{"formula": "hexagonal Mo2Os7C", "sg": "P-6m2, no. 187", "xc": "DFT-r2SCAN", "B0 [GPa]": 393}
{"formula": "hexagonal W2Re2CN", "sg": "P-6m2, no. 187", "xc": "DFT-r2SCAN", "B0 [GPa]": 399}
{"formula": "scheelite-type ZrSiO4", "xc": "DFT-PBEsol", "B0 [GPa]": 243, "expt.": "ZrSiO4 (zircon, I41/amd): bulk modulus 227.9 GPa (single crystal, 298 K, adiabatic, nonmetamict)"}
{"formula": "La2O2Te", "sg": "I4/mmm", "xc": "DFT-r2SCAN", "B0 [GPa]": 72}
{"formula": "cubic Tm8SiP6", "sg": "Fm-3m, no. 225", "xc": "DFT-r2SCAN", "B0 [GPa]": 83}
{"formula": "rhombohedral WAs2Te2", "sg": "R3m, no. 160", "xc": "r2SCAN+rVV10", "B0 [GPa]": 33}
{"formula": "monoclinic AgCuSb2S4", "sg": "P21/m, no. 11", "xc": "DFT-r2SCAN", "B0 [GPa]": 43}
{"formula": "tetragonal PdPtAl4", "sg": "P4/mmm, no. 123", "xc": "DFT-r2SCAN", "B0 [GPa]": 130}